Simulation summary

monoclinic In2GeSiO7 (space group Cm, No. 8), hydrogen-for-oxygen substitution (site 3 of 5), 1 in 21 by DFT-LDA (remark: doubtful: it includes the strain energy of another functional's geometry) => ΔE_sub 4.94 eV
C15 ZrV2 (space group Fd-3m), Ti substituting for Zr, 1 in 8 by GGA-PBEsol => ΔE_sub 0.16 eV
monoclinic GeSi3 (space group P2/m, No. 10), boron-for-silicon substitution (next to 1 Ge and 3 Si), 1 in 24 by r2SCAN+SOC (remark: doubtful: it includes the strain energy of another functional's geometry) => ΔE_sub 0.89 eV
monoclinic InGaPAs (space group Cm, No. 8), silicon-for-phosphorus substitution (next to 3 Ga and 1 In), 1 in 8 by GGA-PBE => ΔE_sub 1.30 eV
orthorhombic GeSi3O8 (space group Cmmm, No. 65), silver-for-silicon substitution (site 2 of 2), 1 in 6 by GGA-PBE => ΔE_sub 10.11 eV
monoclinic Pb2Ti2P3F3 (space group P2/m, No. 10), carbon-for-phosphorus substitution (site 1 of 2), 1 in 9 by GGA-PBEsol => ΔE_sub 2.17 eV
hexagonal TiMoN2 (space group P63/mmc, No. 194), iron-for-titanium substitution, 1 in 8 by GGA-PBEsol => ΔE_sub 2.54 eV
tetragonal Cu3AsSe4 (space group I-42m, No. 121), mercury-for-copper substitution (site 1 of 2), 1 in 12 by MACE-MPA-0 (machine-learned potential) => ΔE_sub 0.27 eV